Computed values

compound & space group & theory & volume [Å³/atom] \\
\hline
ZrHf4C5 & #71 & rev-vdW-DF2 & 12.5 \\